atomic I adsorbed on Sc/Si-terminated ScSi(010) (axes c < a < b) was studied in rev-vdW-DF2 (remark: the program warned about an electronic state), where its shortest I–Sc bond length between adsorbate and surface equals 3.01 angstrom. polar Pca2₁ HfO₂ with cation-site Al and anion-site F fractions of 6.25% and 3.12% respectively (stress-free, one quasi-random Hf30Al2O62F2 cell, uniform polarization reversal with the polar and spacer layers swapping roles) was studied in r²SCAN+rVV10, where its transition-state volume per cation equals 34.65 Å³ and its computed bandgap (at the transition state) equals 5.44 eV. Within r²SCAN with half a core hole, an O atom (of a hydroxyl; neighbours Zn at 2.04 Å (which has 4 O), In at 2.14 Å (6 O), Ga at 2.18 Å (5 O); H at 1.022 Å; 1.02 Å from the defect) at interstitial H (charge +1; as a hydroxyl; nearest metals Zn at 2.4 Å, Ga at 2.5 Å, In at 2.6 Å, In at 2.7 Å and In at 2.7 Å) in a-InGaZnO (In:Ga:Zn = 2:1:1) (remark: such values missed their lab check; a learned potential made the glass) is found to have a chemical shift of the O K absorption edge onset vs. the same atom with the defect absent of 1.75 eV and an O K-edge XANES centroid shift (same atom, with defect minus without) of 1.27 eV. Within ωB97M-V//ωB97X-D3(BJ), the gas-phase dissociative ionization e⁻ + MoCl(OEt) → MoCl + OEt⁺ (rearranged) + 2 e⁻ (remark: not checked against measurements) is found to have a thermodynamic threshold energy at 0 K of 9.78 eV. Within HSE06 ΔSCF on r²SCAN+rVV10 geometries, a surface Hf atom (bonded to 6 O, and to Cl of the adsorbate; 1.5 Å below the adsorbate-free surface's top heavy atom; one of 2 alike) beside reacted Si(nPr)Cl3 (split into C3H7Cl2Si (on Hf and O) and Cl (on Hf)) on hydroxyl-covered monoclinic HfO₂(-111) with OH densities of 2.3 nm⁻² (terminal) and 2.3 nm⁻² (bridging) (coverage 0.76 per nm²) (remark: its lab check passed, but had no case like this; other products may be lower; less sure for a transition metal in a compound) is found to have a Hf 4f7/2 CLS relative to the substrate component of 0.09 eV. Within HSE06, yttrium-substituted ZrO₂ in the ferroelectric o-phase (Pca21) with a cation doping level of 12.5%, a compensating vacancy concentration of 3.12% of O sites and sequential dopant filling of adjacent (001) cation layers (stress-free, Zr28Y4O62 cell, single domain, axis 1 the long one and 3 along the polarization as counted from fluorite) (remark: not checked against measurements; the polar phase is strongly distorted) is found to have a stiffness tensor element c11 of 312 GPa, a stiffness tensor element c22 of 409 GPa, a stiffness tensor element c33 of 404 GPa, a stiffness tensor element c23 of 130 GPa, a stiffness tensor element c13 of 89 GPa and a stiffness tensor element c12 of 117 GPa. An O atom (bonded to 1 In, 1 Ga and 1 Zn; 2.60 Å from the defect) at interstitial H (charge -1; as H on metal; nearest metals In at 1.9 Å, Ga at 2.0 Å, Ga at 2.1 Å, Ga at 2.8 Å and Zn at 3.4 Å) in a-InGaZnO (In:Ga:Zn = 4:2:3) was studied in r²SCAN (remark: such values missed their lab check; a learned potential made the glass; usually not the lowest form at this charge), where its nuclear quadrupole coupling constant C_Q of ¹⁷O equals 5.51 MHz and its electric field gradient asymmetry parameter equals 0.62. initially bare W(110), after adsorbing 4.7 O per nm² (0.85 nm² cell) was studied in rev-vdW-DF2//r²SCAN+rVV10 (remark: r2SCAN+rVV10 missed its lab check on level shifts), where its work function equals 5.08 eV and its work-function difference, modified minus unmodified surface equals 0.08 eV.